formula	symmetry	system	functional	remark	σ_n (direct multiphonon, 300 K, q = +3) [cm²]	σ_n (direct multiphonon, 150 K, q = +3) [cm²]	σ_n (direct multiphonon, 450 K, q = +3) [cm²]	electron capture coefficient C_n at 300 K by direct multiphonon capture, initial charge state +3 [cm³/s]	activation energy of the electron capture cross-section near 300 K, charge state +3 [eV]
4H-SiC	P63mc	N on C's site next to a vacancy of C, on the hexagonal site of C and the quasi-cubic site of C, net spin 0 μB at charge +3 and 1 μB at charge +2, in a metastable form at charge +2	HSE06 + one-dimensional multiphonon theory	the pair isn't bound at some charges; from an extrapolated curve; other routes probably dominate; such values missed their lab check badly, and real capture can be far faster	2.3e-21	1.1e-21	8.7e-21	4.4e-14	0.06